{"formula": "Y10Ga3Bi3", "sg": "P-62m", "xc": "BEEF-vdW", "density of states within about 0.4 eV of the Fermi energy [states/eV per atom]": 0.794}
{"formula": "NbRhPtPd", "sg": "I-4m2, no. 119", "case": "Ir-on-Rh substitution, 20% Ir substitution", "xc": "hybrid DFT (HSE06)", "density of states within about 0.4 eV of the Fermi energy [states/eV per atom]": 0.435}
{"formula": "Ir4Ni", "sg": "R-3m, no. 166", "case": "Ag-on-Ni substitution, site fraction 1/7", "xc": "DFT (PBEsol)", "density of states within about 0.4 eV of the Fermi energy [states/eV per atom]": 1.119}
{"formula": "Mg2TiGa", "sg": "P4/mmm, no. 123", "case": "Sc-on-Ti substitution, site fraction 1/8", "xc": "rMS-RPBEl", "density of states within about 0.4 eV of the Fermi energy [states/eV per atom]": 0.535}
{"formula": "VPd8", "sg": "I4/mmm, no. 139", "case": "Zn-on-Pd substitution (next to 10 Pd and 2 V), site fraction 1/24", "xc": "DFT (PBEsol)", "density of states within about 0.4 eV of the Fermi energy [states/eV per atom]": 0.932}
{"formula": "Mg4YCu", "sg": "Cmmm", "xc": "MS0", "density of states within about 0.4 eV of the Fermi energy [states/eV per atom]": 0.512}
{"formula": "LaMn2Al2C", "sg": "P4/mmm", "case": "neutral Mn vacancy, 24-atom cell", "xc": "DFT-LDA", "density of states within about 0.4 eV of the Fermi energy [states/eV per atom]": 0.607, "spin polarization P close to the Fermi level [%]": -29.74, "total magnetization of the cell [Bohr magnetons]": 8.513, "largest local magnetic moment (spin contribution) [Bohr magnetons]": 2.318}
{"formula": "Ta3In", "sg": "Pm-3n, no. 223", "case": "neutral Ta vacancy, 32-atom supercell", "xc": "hybrid DFT (HSE06)", "density of states within about 0.4 eV of the Fermi energy [states/eV per atom]": 0.870}
{"formula": "MgAu6Ge", "sg": "P4/mmm", "xc": "DFT (r2SCAN)", "density of states within about 0.4 eV of the Fermi energy [states/eV per atom]": 0.338}
{"formula": "Ir3Cu", "sg": "P4/mmm, no. 123", "case": "Rh-on-Ir substitution (next to 12 Ir), 8.33% Rh substitution", "xc": "hybrid DFT (HSE06)", "density of states within about 0.4 eV of the Fermi energy [states/eV per atom]": 0.609}
{"formula": "Pt3Al", "sg": "P4/mbm, no. 127", "case": "Si-on-Pt substitution (site 3 of 3), site fraction 1/24", "xc": "OFR2", "density of states within about 0.4 eV of the Fermi energy [states/eV per atom]": 0.412}
{"formula": "Zr2V3IrGa2", "sg": "Imm2", "xc": "DFT (r2SCAN)", "remark": "doubtful", "density of states within about 0.4 eV of the Fermi energy [states/eV per atom]": 0.753, "spin polarization P close to the Fermi level [%]": 0.52, "largest local magnetic moment (spin contribution) [Bohr magnetons]": 2.394, "ΔH_mix relative to Zr5IrGa2 (I4/mmm) and V5IrGa2 (I4/mmm) [meV atom⁻¹]": 74.67}
{"formula": "ordered ScTe0.5Se0.5", "sg": "P63/mmc, no. 194", "case": "I-on-Te substitution, site fraction 1/8", "xc": "r²SCAN+SOC", "density of states within about 0.4 eV of the Fermi energy [states/eV per atom]": 0.496}
{"formula": "Sc2InHf2N5", "sg": "C2/m, no. 12", "case": "neutral N vacancy (next to 3 Hf and 3 Sc), 30-atom supercell", "xc": "DFT (PBEsol)", "density of states within about 0.4 eV of the Fermi energy [states/eV per atom]": 0.267}
{"formula": "NiAgCu5", "sg": "I4mm, no. 107", "case": "neutral Ag vacancy, 35-atom supercell", "xc": "hybrid DFT (HSE06)", "density of states within about 0.4 eV of the Fermi energy [states/eV per atom]": 0.298}
{"formula": "RuFeIr4", "sg": "Pmmm", "xc": "HSE12s", "density of states within about 0.4 eV of the Fermi energy [states/eV per atom]": 0.647, "spin polarization P close to the Fermi level [%]": -1.54, "largest local magnetic moment (spin contribution) [Bohr magnetons]": 3.756}
{"formula": "Ti4AgC3", "sg": "P63/mmc", "case": "Cu substituting for Ag, 25% Cu", "xc": "HSEsol", "density of states within about 0.4 eV of the Fermi energy [states/eV per atom]": 0.329}
{"formula": "NbRhCoGa", "sg": "F-43m", "case": "Zn substituting for Ga, 1 in 8", "xc": "DFT (PBEsol)", "density of states within about 0.4 eV of the Fermi energy [states/eV per atom]": 0.622, "spin polarization P close to the Fermi level [%]": 7.58, "total magnetization of the cell [Bohr magnetons]": 14.49, "largest local magnetic moment (spin contribution) [Bohr magnetons]": 1.325}
{"formula": "Rh3Ga2Al2", "sg": "R-3m, no. 166", "xc": "DFT (PBEsol)", "density of states within about 0.4 eV of the Fermi energy [states/eV per atom]": 0.411}
{"formula": "Fe3AuO", "sg": "Cmcm", "case": "N substituting for O, 1 in 6", "xc": "hybrid DFT (HSE06)", "density of states within about 0.4 eV of the Fermi energy [states/eV per atom]": 0.234, "spin polarization P close to the Fermi level [%]": -23.46, "total magnetization of the cell [Bohr magnetons]": 62.09, "largest local magnetic moment (spin contribution) [Bohr magnetons]": 3.473}
{"formula": "V6MnIn", "sg": "Pm-3, no. 200", "case": "neutral vanadium on the Mn site, 32-atom supercell", "xc": "MS-PBEl", "density of states within about 0.4 eV of the Fermi energy [states/eV per atom]": 1.027}
{"formula": "ScPt2Si2", "sg": "P4/nmm, no. 129", "case": "Ni-on-Si substitution (4-fold site), site fraction 1/16", "xc": "N12", "density of states within about 0.4 eV of the Fermi energy [states/eV per atom]": 0.542}
{"formula": "ordered HfTa2Si0.5Ge1.5", "sg": "Amm2, no. 38", "xc": "DFT (PBEsol)", "density of states within about 0.4 eV of the Fermi energy [states/eV per atom]": 0.328, "polycrystalline shear modulus in the Voigt-Reuss-Hill approximation [GPa]": 113.4, "Hill Young's modulus E_H [GPa]": 283.5, "largest normal-mode wavenumber at the simulation cell's Brillouin-zone center [cm⁻¹]": 404.3, "ΔH_mix relative to HfTa2Si2 (P4/mbm) and HfTa2Ge2 (P4/mbm) [meV atom⁻¹]": -0.217, "VRH Poisson's ratio": 0.250}
{"formula": "Ca3Ir2Si4", "sg": "C2/m, no. 12", "case": "Sr-on-Ca substitution (8-fold site), site fraction 1/9", "xc": "r²SCAN+rVV10", "density of states within about 0.4 eV of the Fermi energy [states/eV per atom]": 0.388}
{"formula": "CuTiGe", "sg": "I4/mmm, no. 139", "case": "Al-on-Ge substitution, site fraction 1/18", "xc": "r²SCAN+D3(BJ)", "density of states within about 0.4 eV of the Fermi energy [states/eV per atom]": 0.415}
{"formula": "CaHf4S8", "sg": "R-3m", "case": "Zr substituting for Hf (site 1 of 2), 1 in 8", "xc": "r²SCAN+rVV10", "density of states within about 0.4 eV of the Fermi energy [states/eV per atom]": 0.310}
{"formula": "ordered Sr0.25Ca0.75Pd", "sg": "P4/mmm, no. 123", "xc": "SOGGA", "density of states within about 0.4 eV of the Fermi energy [states/eV per atom]": 0.392}
{"formula": "CsCl-type MnPd", "experiment": "MnPd (CuAuI type, P4/mmm): ordered moment 4.4 μB (for Mn, 298 K, neutron diffraction)", "xc": "DFT-LDA", "density of states within about 0.4 eV of the Fermi energy [states/eV per atom]": 0.737, "largest local magnetic moment (spin contribution) [Bohr magnetons]": 3.596}
{"formula": "Co4GaAl3", "sg": "Pmmm", "case": "Fe substituting for Al (site 2 of 2), 1 in 12", "xc": "DFT (PBEsol)", "density of states within about 0.4 eV of the Fermi energy [states/eV per atom]": 0.551, "spin polarization P close to the Fermi level [%]": 4.53, "total magnetization of the cell [Bohr magnetons]": 5.508, "largest local magnetic moment (spin contribution) [Bohr magnetons]": 2.808}
{"formula": "Ti6Rh7Al16", "sg": "Fm-3m, no. 225", "case": "Cu-on-Rh substitution (site 1 of 2), site fraction 1/7", "xc": "DFT-LDA", "density of states within about 0.4 eV of the Fermi energy [states/eV per atom]": 0.427}
{"formula": "NbW3", "sg": "P42/mmc", "case": "Mn substituting for Nb, 1 in 8", "xc": "hybrid DFT (HSE06)", "density of states within about 0.4 eV of the Fermi energy [states/eV per atom]": 0.479}
{"formula": "NbWSi3C5", "sg": "P3m1, no. 156", "xc": "DFT (r2SCAN)", "density of states within about 0.4 eV of the Fermi energy [states/eV per atom]": 0.282}